Relaxed structures from a DFT study of an ordered monolayer of the carboxylic acid C7H6O2 (R-COOH → RCOO* + H*, R = phenyl, H* on a surface anion) on bare rutile SnO2(110)

They can include metastable forms, forms that only their symmetry keeps from distorting, and reference structures, such as a clean host or a free molecule. Many lattices were held, and may come from another functional. Learned potentials proposed many of the starting structures, and made any amorphous part.

A slab (14 C, 12 H, 36 O and 16 Sn atoms), relaxed in rev-vdW-DF2 with the first 24 atoms held:
78
Lattice="5.2423 3.6658 0 -3.8451 5.4987 0 0 0 36" pbc="T T F"
O 0.697 4.582 1
O 3.318 6.415 1
Sn -0.614 3.666 2.164
Sn 2.007 5.498 2.164
O 0.594 1.937 2.285
O 3.216 3.77 2.285
O -1.823 5.394 2.286
O 0.799 7.226 2.286
Sn 2.619 1.833 2.57
Sn 5.24 3.666 2.57
O 0.697 4.582 3.616
O 3.318 6.415 3.616
O 2.619 1.833 4.556
O 5.24 3.666 4.556
Sn 0.696 4.582 5.634
Sn 3.317 6.415 5.634
O 0.139 2.589 5.745
O 2.76 4.421 5.745
O -1.367 4.743 5.744
O 1.254 6.576 5.744
Sn 1.308 0.917 5.898
Sn 3.93 2.749 5.898
O 2.619 1.833 7.166
O 5.24 3.666 7.166
O 0.695 4.583 7.779
O 3.319 6.412 7.779
Sn -0.615 3.664 9.112
Sn 2.007 5.497 9.112
O 0.564 1.982 9.19
Sn 5.238 3.666 9.245
O 3.182 3.812 9.19
O -1.794 5.346 9.188
O 0.831 7.182 9.188
Sn -1.225 7.327 9.245
O 0.696 4.581 10.465
O 3.316 6.414 10.465
O 5.233 3.671 11.297
O -1.219 7.316 11.297
O 0.129 2.589 12.579
O 2.759 4.426 12.583
Sn 0.701 4.571 12.558
O -1.359 4.734 12.585
Sn -2.537 6.411 12.621
Sn 3.313 6.417 12.558
O 1.255 6.56 12.583
Sn 0.085 8.242 12.622
O 2.6 1.855 13.943
O 1.413 9.134 13.944
O 0.558 4.769 14.647
O 3.452 6.215 14.648
H 2.176 2.487 14.719
H -3.382 4.853 14.719
C -2.164 3.138 15.742
C 0.984 4.219 15.743
O 1.716 3.194 15.815
O -2.877 4.177 15.813
H 4.383 4.449 15.979
H -0.781 6.254 15.975
C 4.206 4.918 16.946
C -0.403 5.927 16.943
C -1.692 2.49 17
C 0.534 4.887 16.998
H 2.23 1.8 18.055
C 4.604 4.29 18.124
C -0.858 6.518 18.118
H 1.233 8.81 18.063
C -1.919 3.103 18.239
C 1.031 4.466 18.239
H 1.781 3.678 18.272
H -2.402 4.078 18.269
C -0.864 1.239 19.358
C -1.497 2.484 19.412
C 0.592 5.075 19.411
C -0.36 6.096 19.355
H 4.697 4.411 20.281
H -0.717 6.566 20.276
H -1.666 2.976 20.373
H 0.995 4.749 20.373

A slab (14 C, 12 H, 36 O and 16 Sn atoms), relaxed in rev-vdW-DF2 with the first 24 atoms held:
78
Lattice="5.2423 3.6658 0 -3.8451 5.4987 0 0 0 36" pbc="T T F"
O 0.697 4.582 1
O 3.318 6.415 1
Sn -0.614 3.666 2.164
Sn 2.007 5.498 2.164
O 0.594 1.937 2.285
O 3.216 3.77 2.285
O -1.823 5.394 2.286
O 0.799 7.226 2.286
Sn 2.619 1.833 2.57
Sn 5.24 3.666 2.57
O 0.697 4.582 3.616
O 3.318 6.415 3.616
O 2.619 1.833 4.556
O 5.24 3.666 4.556
Sn 0.696 4.582 5.634
Sn 3.317 6.415 5.634
O 0.139 2.589 5.745
O 2.76 4.421 5.745
O -1.367 4.743 5.744
O 1.254 6.576 5.744
Sn 1.308 0.917 5.898
Sn 3.93 2.749 5.898
O 2.619 1.833 7.166
O 5.24 3.666 7.166
O 0.702 4.571 7.787
O 3.323 6.404 7.787
Sn -0.612 3.659 9.114
Sn 2.009 5.491 9.114
O 0.566 1.976 9.217
O 3.187 3.809 9.217
O -1.788 5.343 9.187
O 0.833 7.175 9.187
Sn -1.222 7.324 9.239
Sn 1.4 9.156 9.239
O 0.689 4.588 10.476
O 3.31 6.422 10.476
O -1.197 7.287 11.299
O 1.425 9.119 11.299
O 0.153 2.555 12.544
O 2.774 4.388 12.544
Sn 0.717 4.544 12.559
Sn -2.517 6.384 12.614
Sn 3.338 6.378 12.559
Sn 0.105 8.217 12.614
O -1.341 4.699 12.661
O 1.28 6.532 12.66
O -3.828 5.474 13.953
O -1.208 7.308 13.952
O 0.834 4.353 14.654
O 3.458 6.183 14.654
H -0.835 6.651 14.701
H 1.788 8.481 14.701
H 1.113 2.202 15.725
H 3.735 4.03 15.727
C 0.147 4.714 15.695
C 2.769 6.543 15.695
O -0.564 5.75 15.786
O 2.058 7.579 15.785
C 0.777 2.515 16.713
C 3.398 4.345 16.714
C 0.257 3.805 16.872
C 2.879 5.636 16.872
H -2.623 6.131 17.643
H -0.002 7.962 17.648
C 0.841 1.644 17.799
C 3.463 3.475 17.803
C -0.18 4.227 18.132
C 2.442 6.059 18.132
H -0.58 5.237 18.245
H 2.042 7.069 18.243
C 0.418 2.072 19.056
C 3.039 3.905 19.059
C -0.09 3.363 19.223
C 2.532 5.196 19.223
H 0.466 1.392 19.911
H 3.087 3.227 19.915
H -0.425 3.696 20.209
H 2.197 5.531 20.208

A slab (14 C, 12 H, 36 O and 16 Sn atoms), relaxed in rev-vdW-DF2 with the first 24 atoms held:
78
Lattice="-6.4663 3.6658 0 -5.2423 -3.6658 0 0 0 36" pbc="T T F"
O -7.167 -0.917 1
O -4.546 0.916 1
Sn -5.856 0 2.164
Sn -3.235 1.833 2.164
O -4.648 -1.729 2.285
O -9.686 -0.105 2.286
O -2.027 0.104 2.285
O -7.065 1.728 2.286
Sn -2.623 -1.833 2.57
Sn -0.002 0 2.57
O -7.167 -0.917 3.616
O -4.546 0.916 3.616
O -2.624 -1.833 4.556
O -0.003 0 4.556
Sn -7.167 -0.917 5.634
Sn -4.546 0.916 5.634
O -5.103 -1.077 5.745
O -9.231 -0.756 5.744
O -2.482 0.756 5.745
O -6.61 1.077 5.744
Sn -3.934 -2.749 5.898
Sn -1.313 -0.916 5.898
O -2.623 -1.833 7.166
O -0.002 0 7.166
O -7.174 -0.906 7.786
O -4.553 0.926 7.786
Sn -8.481 -1.828 9.113
Sn -5.86 0.005 9.112
Sn -5.249 -3.659 9.238
Sn -2.628 -1.826 9.238
O -4.683 -1.678 9.187
O -9.658 -0.144 9.218
O -2.061 0.155 9.186
O -7.037 1.688 9.217
O -7.16 -0.926 10.474
O -4.539 0.907 10.474
O -5.273 -3.626 11.298
O -2.652 -1.793 11.298
O -9.243 -0.73 12.541
O -6.622 1.103 12.541
Sn -3.952 -2.726 12.612
Sn -7.186 -0.886 12.555
Sn -1.331 -0.893 12.612
Sn -4.564 0.947 12.555
O -5.128 -1.041 12.657
O -2.507 0.792 12.657
O -5.259 -3.652 13.949
O -2.638 -1.819 13.95
O -7.303 -0.698 14.648
O -4.684 1.137 14.647
H -5.633 -2.993 14.699
H -3.012 -1.161 14.698
C -6.612 -1.055 15.688
H -10.189 -0.371 15.709
C -3.993 0.78 15.688
H -7.565 1.46 15.715
O -5.901 -2.092 15.779
O -3.281 -0.256 15.78
C -9.859 -0.684 16.7
C -7.234 1.144 16.704
C -6.722 -0.149 16.865
C -4.102 1.69 16.862
H -3.836 -2.464 17.625
H -1.21 -0.637 17.635
C -9.926 0.188 17.785
C -7.299 2.015 17.791
C -6.291 -0.573 18.127
C -3.671 1.268 18.126
H -5.895 -1.584 18.241
H -3.273 0.258 18.242
C -9.511 -0.24 19.045
C -6.884 1.584 19.049
C -6.382 0.291 19.217
C -3.765 2.134 19.214
H -9.563 0.44 19.899
H -6.933 2.263 19.905
H -6.054 -0.044 20.205
H -3.437 1.801 20.203

A slab (14 C, 12 H, 52 O and 24 Sn atoms), relaxed in rev-vdW-DF2 with the first 36 atoms held:
102
Lattice="-9.0874 1.8329 0 1.2239 -7.3316 0 0 0 36" pbc="T T F"
O -0.701 -4.583 1
O -7.167 -0.917 1
O -4.546 0.916 1
Sn -2.011 -5.499 2.164
Sn 0.61 -3.666 2.164
Sn -5.856 0 2.164
O -5.841 -5.604 2.286
O -3.22 -3.771 2.286
O -7.269 -3.562 2.285
O -0.599 -1.938 2.286
O -4.648 -1.729 2.285
O -2.027 0.104 2.285
Sn -5.245 -3.666 2.57
Sn -2.623 -1.833 2.57
Sn -0.002 0 2.57
O -0.701 -4.583 3.616
O -7.167 -0.917 3.616
O -4.546 0.916 3.616
O -5.245 -3.666 4.556
O -2.624 -1.833 4.556
O -0.003 0 4.556
Sn -0.701 -4.582 5.634
Sn -7.167 -0.917 5.634
Sn -4.546 0.916 5.634
O -1.258 -6.576 5.745
O -2.765 -4.422 5.744
O -7.725 -2.91 5.745
O -0.144 -2.589 5.744
O -5.103 -1.077 5.745
O -6.61 1.077 5.744
Sn -6.555 -4.582 5.898
Sn -3.934 -2.749 5.898
Sn -1.313 -0.916 5.898
O -5.245 -3.666 7.166
O -2.623 -1.833 7.166
O -0.002 0 7.166
O -0.697 -4.593 7.767
O -7.157 -0.925 7.766
O -4.533 0.903 7.774
O -5.796 -5.65 9.145
Sn -2.006 -5.507 9.096
Sn -8.474 -1.835 9.095
Sn -5.85 -0.003 9.092
O -3.187 -3.821 9.195
O -7.293 -3.513 9.184
O -0.566 -1.99 9.155
O -4.673 -1.69 9.229
O -2.058 0.14 9.201
Sn -9.079 1.827 9.24
Sn -5.243 -3.675 9.266
Sn -2.613 -1.843 9.258
O -0.718 -4.575 10.431
O -7.161 -0.892 10.433
O -3.336 -6.399 10.464
O -5.208 -3.766 11.338
O -2.608 -1.843 11.333
O -9.031 1.792 11.262
O -7.688 -2.924 12.414
O -0.148 -2.604 12.436
O -1.243 -6.554 12.503
Sn -0.653 -4.592 12.506
Sn -7.176 -0.934 12.506
Sn -4.525 0.896 12.539
Sn -3.928 -2.777 12.619
O -5.12 -1.108 12.58
Sn -1.258 -0.895 12.64
Sn -6.582 -4.634 12.702
O -2.715 -4.44 12.742
O -6.567 1.025 12.724
O -5.239 -3.655 14.002
O -2.657 -1.791 14.004
O -0.036 0.005 13.953
H -3.151 -1.074 14.491
O -0.352 -4.278 14.628
O -7.508 -1.182 14.61
O -4.169 0.525 14.614
H -4.774 -4.276 14.674
C 0.567 -3.565 15.182
C -3.172 -6.071 15.678
O -3.973 -5.117 15.74
H -1.814 0.351 15.73
C 0.45 -3.348 16.646
H -1.671 -3.755 16.684
C -2.272 0.415 16.72
C -2.368 -6.463 16.873
H -6.549 -1.019 16.878
C -0.793 -3.495 17.278
C -7.507 -1.14 17.388
H -0.474 -0.217 17.722
C -1.507 0.117 17.846
C -2.915 -6.312 18.154
H -3.935 -5.932 18.253
C -0.899 -3.28 18.65
C -7.617 -0.945 18.762
H -1.87 -3.382 19.138
C -2.062 0.245 19.122
C -2.154 -6.64 19.274
H -6.733 -0.673 19.343
C 0.231 -2.931 19.393
H -1.462 0.001 20.002
H -2.582 -6.535 20.274
H 0.147 -2.774 20.471

A slab (14 C, 12 H, 52 O and 24 Sn atoms), relaxed in rev-vdW-DF2 with the first 36 atoms held:
102
Lattice="7.8635 5.4987 0 -3.8451 5.4987 0 0 0 36" pbc="T T F"
O 0.697 4.582 1
O 3.318 6.415 1
O 5.939 8.248 1
Sn -0.614 3.666 2.164
Sn 2.007 5.498 2.164
Sn 4.628 7.331 2.164
O 0.594 1.937 2.285
O 3.216 3.77 2.285
O -1.823 5.394 2.286
O 5.837 5.603 2.285
O 0.799 7.226 2.286
O 3.42 9.059 2.286
Sn 2.619 1.833 2.57
Sn 5.24 3.666 2.57
Sn 7.861 5.499 2.57
O 0.697 4.582 3.616
O 3.318 6.415 3.616
O 5.939 8.248 3.616
O 2.619 1.833 4.556
O 5.24 3.666 4.556
O 7.861 5.499 4.556
Sn 0.696 4.582 5.634
Sn 3.317 6.415 5.634
Sn 5.939 8.248 5.634
O 0.139 2.589 5.745
O 2.76 4.421 5.745
O -1.367 4.743 5.744
O 5.381 6.254 5.745
O 1.254 6.576 5.744
O 3.875 8.409 5.744
Sn 1.308 0.917 5.898
Sn 3.929 2.749 5.898
Sn 6.551 4.582 5.898
O 2.619 1.833 7.166
O 5.24 3.666 7.166
O 7.861 5.499 7.166
O -1.911 2.736 7.768
O 0.712 4.564 7.776
O 3.323 6.394 7.767
Sn -0.603 3.662 9.105
O -1.774 5.343 9.136
Sn 2.007 5.485 9.096
Sn 4.636 7.32 9.088
O 0.57 1.98 9.194
O 3.19 3.803 9.242
Sn -3.833 5.485 9.24
O 5.808 5.634 9.2
O 0.829 7.171 9.186
O 3.454 8.999 9.155
Sn -1.225 7.317 9.263
Sn 1.406 9.149 9.256
O -1.93 2.776 10.431
O 3.291 6.421 10.424
O 0.693 4.601 10.484
O -3.763 5.435 11.259
O -1.221 7.25 11.333
O 1.444 9.086 11.328
O 5.405 6.213 12.311
Sn 3.366 6.385 12.484
Sn 5.951 8.202 12.501
O 3.883 8.361 12.532
O 0.145 2.575 12.557
O 2.789 4.408 12.598
Sn 0.714 4.553 12.581
Sn 0.094 8.198 12.603
Sn 2.773 10.081 12.625
O -1.342 4.675 12.719
Sn -2.571 6.353 12.719
O 1.322 6.543 12.738
O 7.804 5.496 13.953
O -1.192 7.313 13.971
O 1.387 9.155 13.999
H 4.774 4.296 14.589
O 3.909 6.379 14.609
O 5.703 7.832 14.604
O 0.892 4.327 14.673
H -0.777 6.674 14.71
C 4.922 6.98 15.154
C 0.431 4.875 15.751
O -0.314 5.888 15.819
H 2.38 3.02 16.063
H -0.524 1.53 16.302
C 5.238 6.594 16.549
C 1.919 3.291 17.013
C 0.871 4.221 17.023
H 3.207 6.038 17.037
C 6.57 6.67 16.988
C 4.236 6.096 17.395
C 2.363 2.729 18.209
C 0.246 4.556 18.232
H -0.587 5.261 18.218
H -0.648 7.523 18.19
C 6.894 6.234 18.269
H 0.069 0.772 18.603
C 4.566 5.688 18.686
C 5.894 5.75 19.119
H 3.786 5.308 19.348
C 1.745 3.071 19.415
C 0.679 3.977 19.424
H 6.153 5.412 20.125
H 2.091 2.628 20.352
H 0.182 4.228 20.363

A slab (14 C, 12 H, 52 O and 24 Sn atoms), relaxed in rev-vdW-DF2 with the first 36 atoms held:
102
Lattice="-9.0874 1.8329 0 1.2239 -7.3316 0 0 0 36" pbc="T T F"
O -0.701 -4.583 1
O -7.167 -0.917 1
O -4.546 0.916 1
Sn -2.011 -5.499 2.164
Sn 0.61 -3.666 2.164
Sn -5.856 0 2.164
O -5.841 -5.604 2.286
O -3.22 -3.771 2.286
O -7.269 -3.562 2.285
O -0.599 -1.938 2.286
O -4.648 -1.729 2.285
O -2.027 0.104 2.285
Sn -5.245 -3.666 2.57
Sn -2.623 -1.833 2.57
Sn -0.002 0 2.57
O -0.701 -4.583 3.616
O -7.167 -0.917 3.616
O -4.546 0.916 3.616
O -5.245 -3.666 4.556
O -2.624 -1.833 4.556
O -0.003 0 4.556
Sn -0.701 -4.582 5.634
Sn -7.167 -0.917 5.634
Sn -4.546 0.916 5.634
O -1.258 -6.576 5.745
O -2.765 -4.422 5.744
O -7.725 -2.91 5.745
O -0.144 -2.589 5.744
O -5.103 -1.077 5.745
O -6.61 1.077 5.744
Sn -6.555 -4.582 5.898
Sn -3.934 -2.749 5.898
Sn -1.313 -0.916 5.898
O -5.245 -3.666 7.166
O -2.623 -1.833 7.166
O -0.002 0 7.166
O -4.538 0.912 7.748
O -0.672 -4.569 7.775
O -7.193 -0.933 7.774
Sn -1.991 -5.488 9.049
Sn -5.871 -0.009 9.043
O -5.808 -5.653 9.162
O -3.18 -3.818 9.155
Sn 0.61 -3.667 9.158
O -7.3 -3.513 9.195
O -0.567 -1.982 9.221
O -4.681 -1.677 9.172
O -2.057 0.148 9.208
Sn -7.86 -5.496 9.264
Sn -5.24 -3.666 9.252
Sn -2.627 -1.839 9.262
O -3.328 -6.4 10.359
O -0.73 -4.596 10.477
O -7.14 -0.893 10.47
O -7.832 -5.489 11.324
O -5.202 -3.689 11.286
O -2.655 -1.867 11.324
Sn -3.315 -6.412 12.352
O -7.726 -2.897 12.509
O -1.29 -6.595 12.602
Sn -0.686 -4.602 12.588
O -0.131 -2.615 12.576
O -5.065 -1.022 12.628
Sn -7.149 -0.929 12.569
Sn -1.303 -0.935 12.605
Sn -6.512 -4.546 12.702
O -2.752 -4.486 12.691
Sn -3.96 -2.78 12.727
O -6.555 1.062 12.655
O -0.019 -0.011 13.942
O -5.254 -3.649 13.978
O -2.591 -1.828 13.962
O -7.167 -0.978 14.647
O -0.536 -4.793 14.668
H -2.065 -2.376 14.713
H -8.598 1.312 14.735
C -6.89 -0.024 15.503
C -0.555 -3.962 15.671
O -1.246 -2.911 15.73
O -7.665 0.94 15.733
H -5.385 -2.242 15.923
H 0.929 -6.2 16.005
C -5.61 -0.114 16.238
C -4.952 -1.346 16.376
H -4.356 -5.325 16.651
C -3.831 -6.275 16.787
C 0.3 -4.319 16.836
C -8.064 -3.686 16.849
C -3.753 -1.405 17.084
H -3.233 -2.358 17.197
C -2.615 -6.341 17.461
C -3.191 -0.24 17.615
H -2.163 -5.432 17.866
H -6.671 -4.924 17.921
C -7.236 -3.989 17.928
C 0.411 -3.421 17.909
H -0.146 -2.482 17.874
H -2.234 -0.285 18.14
C -7.123 -3.09 18.994
C -7.842 -1.891 18.982
H -6.464 -3.322 19.834
H -7.744 -1.187 19.811

A slab (7 C, 6 H, 34 O and 16 Sn atoms), relaxed in rev-vdW-DF2 with the first 24 atoms held:
63
Lattice="5.2423 3.6658 0 -3.8451 5.4987 0 0 0 36" pbc="T T F"
O 0.697 4.582 1
O 3.318 6.415 1
Sn -0.614 3.666 2.164
Sn 2.007 5.498 2.164
O 0.594 1.937 2.285
O 3.216 3.77 2.285
O -1.823 5.394 2.286
O 0.799 7.226 2.286
Sn 2.619 1.833 2.57
Sn 5.24 3.666 2.57
O 0.697 4.582 3.616
O 3.318 6.415 3.616
O 2.619 1.833 4.556
O 5.24 3.666 4.556
Sn 0.696 4.582 5.634
Sn 3.317 6.415 5.634
O 0.139 2.589 5.745
O 2.76 4.421 5.745
O -1.367 4.743 5.744
O 1.254 6.576 5.744
Sn 1.308 0.917 5.898
Sn 3.93 2.749 5.898
O 2.619 1.833 7.166
O 5.24 3.666 7.166
O -1.915 2.757 7.769
O 0.685 4.575 7.764
Sn -0.614 3.665 9.113
Sn 2.007 5.497 9.063
O 0.569 1.987 9.202
Sn 5.236 3.664 9.237
O 3.177 3.813 9.163
O -1.786 5.352 9.202
O 0.828 7.176 9.167
Sn 2.624 1.836 9.28
O 0.72 4.6 10.428
O 3.296 6.391 10.445
O 5.204 3.647 11.261
O 2.655 1.857 11.369
O 0.158 2.593 12.438
O -1.365 4.734 12.415
Sn -1.91 2.744 12.522
Sn 0.684 4.575 12.487
Sn -2.571 6.382 12.617
O 2.726 4.435 12.716
O 1.271 6.533 12.732
Sn 0.134 8.279 12.711
O -3.805 5.513 13.946
O 2.597 1.82 14.036
O -1.506 2.931 14.634
O 0.276 4.39 14.628
H -0.828 6.687 14.658
C -0.529 3.55 15.186
C -0.294 3.268 16.627
H 3.704 5.173 16.614
H 1.041 4.943 16.891
C -0.898 2.15 17.222
C 0.565 4.088 17.375
C -0.642 1.858 18.56
C 0.799 3.802 18.717
H 4.15 4.641 19.018
C 0.199 2.686 19.309
H 1.456 4.448 19.304
H 0.393 2.457 20.359

A slab (7 C, 6 H, 34 O and 16 Sn atoms), relaxed in rev-vdW-DF2 with the first 24 atoms held:
63
Lattice="-6.4663 3.6658 0 -5.2423 -3.6658 0 0 0 36" pbc="T T F"
O -7.167 -0.917 1
O -4.546 0.916 1
Sn -5.856 0 2.164
Sn -3.235 1.833 2.164
O -4.648 -1.729 2.285
O -9.686 -0.105 2.286
O -2.027 0.104 2.285
O -7.065 1.728 2.286
Sn -2.623 -1.833 2.57
Sn -0.002 0 2.57
O -7.167 -0.917 3.616
O -4.546 0.916 3.616
O -2.624 -1.833 4.556
O -0.003 0 4.556
Sn -7.167 -0.917 5.634
Sn -4.546 0.916 5.634
O -5.103 -1.077 5.745
O -9.231 -0.756 5.744
O -2.482 0.756 5.745
O -6.61 1.077 5.744
Sn -3.934 -2.749 5.898
Sn -1.313 -0.916 5.898
O -2.623 -1.833 7.166
O -0.002 0 7.166
O -7.163 -0.909 7.768
O -4.541 0.898 7.768
Sn -5.853 -0.004 9.108
Sn -3.231 1.83 9.072
O -4.684 -1.689 9.19
O -9.661 -0.158 9.178
O -2.049 0.149 9.194
O -7.021 1.681 9.174
Sn -9.085 1.826 9.234
Sn -6.466 3.661 9.279
O -7.198 -0.914 10.441
O -4.52 0.923 10.438
O -9.067 1.807 11.26
O -6.453 3.646 11.365
O -5.106 -1.111 12.421
Sn -7.16 -0.899 12.514
Sn -4.527 0.863 12.504
O -6.581 1.074 12.478
O -9.216 -0.824 12.736
O -2.467 0.785 12.668
Sn -10.342 0.922 12.656
Sn -7.808 2.713 12.666
O -9.088 1.83 13.941
O -5.243 -3.652 14.036
O -6.726 -0.763 14.64
O -4.871 0.605 14.635
H -6.029 3.092 14.687
C -5.677 -0.249 15.17
H -3.279 -0.094 16.353
C -5.336 -0.705 16.543
H -7.314 -1.464 16.952
C -4.02 -0.56 17.005
C -6.299 -1.347 17.336
C -3.67 -1.063 18.256
C -5.946 -1.826 18.595
H -2.638 -0.978 18.604
C -4.631 -1.69 19.053
H -6.696 -2.315 19.22
H -4.354 -2.081 20.034

A slab (7 C, 6 H, 34 O and 16 Sn atoms), relaxed in rev-vdW-DF2 with the first 24 atoms held:
63
Lattice="5.2423 3.6658 0 -3.8451 5.4987 0 0 0 36" pbc="T T F"
O 0.697 4.582 1
O 3.318 6.415 1
Sn -0.614 3.666 2.164
Sn 2.007 5.498 2.164
O 0.594 1.937 2.285
O 3.216 3.77 2.285
O -1.823 5.394 2.286
O 0.799 7.226 2.286
Sn 2.619 1.833 2.57
Sn 5.24 3.666 2.57
O 0.697 4.582 3.616
O 3.318 6.415 3.616
O 2.619 1.833 4.556
O 5.24 3.666 4.556
Sn 0.696 4.582 5.634
Sn 3.317 6.415 5.634
O 0.139 2.589 5.745
O 2.76 4.421 5.745
O -1.367 4.743 5.744
O 1.254 6.576 5.744
Sn 1.308 0.917 5.898
Sn 3.93 2.749 5.898
O 2.619 1.833 7.166
O 5.24 3.666 7.166
O -1.904 2.741 7.77
O 0.698 4.559 7.765
Sn -0.607 3.656 9.113
Sn 2.012 5.491 9.066
O 0.832 7.169 9.137
O 0.576 1.977 9.219
O 3.184 3.807 9.198
O -1.778 5.344 9.181
Sn 1.401 9.15 9.239
Sn -1.211 7.321 9.28
O 0.707 4.616 10.431
O 3.281 6.416 10.447
O 1.418 9.073 11.263
O -1.145 7.29 11.369
O 0.157 2.565 12.334
Sn -1.899 2.729 12.523
Sn 0.704 4.546 12.492
O -1.335 4.723 12.54
Sn -2.556 6.37 12.624
O 2.748 4.416 12.66
Sn 0.156 8.251 12.708
O 1.284 6.505 12.782
O 0.016 0.049 13.944
O 2.607 1.823 14.033
H 2.158 2.466 14.625
O -1.454 2.829 14.638
O 0.516 4.027 14.623
C -0.376 3.267 15.168
H 3.953 4.708 16.348
C -0.072 2.807 16.55
C -0.624 1.601 17.007
H 1.249 4.461 16.982
C 0.827 3.525 17.355
C -0.265 1.111 18.26
C 1.16 3.04 18.617
H 4.576 3.82 18.602
C 0.622 1.83 19.067
H 1.846 3.605 19.252
H 0.9 1.442 20.049
